Formula; Case; Theory; Remark; Mean shift in Ga 2p core-electron binding energy (ΔCEBE) across 7 sites where the atom is gallium, measured from that element's average in the defect-free film [eV]; Ga 2p BE shift vs. the defect-free film's Ga mean (lowest of 7 Ga sites) [eV]; Ga 2p binding energy minus its mean over Ga atoms in the defect-free film, highest of 7 sites where the atom in question is Ga [eV]
a-InGaZnO4 (low density, 5.24 g/cc); metal atom (of those within 4 Å) whose 1s level changes most at an O vacancy (charge +2); LAK ΔSCF on r2SCAN geometries; "not checked against measurements; a learned potential made the glass; without the cell's charged background, about 0.2 eV higher per unit of positive charge; some sites include a lasting rearrangement of the glass"; 0.63; -0.57; 1.60